Simulation summary

## Ni3Sn-type La3Al, structure optimized with r2SCAN
r²SCAN+SOC results
mean Fermi velocity: 3.70 ×10⁵ m/s

## reaction Ru(EtCp)(dmpd)* + O* → Ru(EtCp)* + CH3C(CH2)CHC(CH3)CH2O* on Ru(0001), dmpd: 2,4-dimethylpentadienyl
optB88-vdW//rev-vdW-DF2 results
remark: this method puts whole depositions too far uphill; an adsorbed state has a lower form, perhaps behind a barrier
reaction energy (each species adsorbed separately): -1.59 eV

## a-GaZnO (Ga:Zn = 1:2), O atom (bonded to 4 Zn; 3.58 Å from the defect) at an O vacancy (charge 0; the missing O was bonded to 2 Ga and 1 Zn; nearest metals Ga at 1.6 Å, Ga at 1.6 Å, Zn at 2.9 Å, Zn at 3.4 Å and Zn at 3.4 Å)
r²SCAN results
remark: not checked against measurements; a learned potential made the glass; includes a lasting rearrangement of the glass; with the core hole its sign may differ
initial-state O 1s binding-energy shift (relative to its element's mean in the defect-free film): 0.06 eV
initial-state O 1s binding-energy shift (relative to the same atom without the defect): -0.04 eV

## amorphous SiO2 with 4.1 OH/nm², reaction O-H* + (O)2Zr(C5H5)(NMe2)* → (O)3Zr(C5H5)* + HNMe2 (later ligand exchange; following O-H* + ZrCp(NMe2)3 → O-Zr(C5H5)(NMe2)2* + HNMe2 and then O-H* + O-Zr(C5H5)(NMe2)2* → (O)2Zr(C5H5)(NMe2)* + HNMe2; the grafted Zr is bonded to two O of the surface), cell cross-section 1.45 nm² parallel to the surface
rev-vdW-DF2//r²SCAN+rVV10 results
remark: r2SCAN+rVV10 missed its lab check on barriers; may be largely strain; one patch of a glass that a learned potential made
activation barrier: 0.17 eV
reverse barrier (from the adsorbed products): 0.44 eV
overall barrier (largest rise from any state to a later one, desorption included): 0.56 eV

## InGaZnO4 (space group P2/m), F on O's site next to interstitial F, Ga and Zn ordered in rows, charge +1, spin 1/2, on the O site with 2 Ga and 2 Zn at a mean 1.99 Å, about C1 symmetry, nucleus: F with 1 Ga at 1.83 Å, part of the defect, 4.05 Å from the atom with the most spin
PBEsol on HSE06 geometries results
net spin on the atom (in its Voronoi cell): 0.001 electrons

## the aqueous cleavage of the Si-N bond of Si(NH2)3-N(SiH3)2 (a cluster model of silicon nitride) by H2F3⁻, 3 further explicit waters, etchant at 1 mol/L, associative path
r²SCAN-D4/SMD//B3LYP-D4 results
remark: this method missed its lab check; the change with temperature is unreliable; probably overstates the barrier, as another protonated group would leave first; ωB97M-V's Si-N barriers are far below those from measured etch rates
log10 of the Eyring rate per bond in s⁻¹ (80 °C, 1 mol/L of etchant): 1.0

## near-interfacial V_O in an amorphous HfO2/InGa3Zn2O8 bilayer, both layers amorphous, 2.0 Å deep in the a-HfO2 layer measured from interface 2, bonded to 3 Hf
HISS results
remark: one site in one model; shallow levels aren't counted; a lower structure may be missing
stable charge across the gap of amorphous InGa3Zn2O8: 2 e

## dissociative electron capture by gaseous Co(CO)(NO)(PF3) to form the Co(CO)(PF3)⁻ anion and neutral NO
PBE0-D3(BJ)//ωB97X-D3(BJ) results
remark: not checked against measurements; a ground state's spin is unsure
thermochemical threshold energy at 0 K: 0.97 eV